{"formula": "GeVO4", "sg": "I4_1md, no. 109", "case": "element: Li", "xc": "the filling of voids (a learned potential's choice of filling)", "moles of Li atoms taken up per mole of host formula units": 1}